Computed values

EAM (force field) predicts that CoCu3 (Cmmm) has a V/N of 12.1 A^3/atom.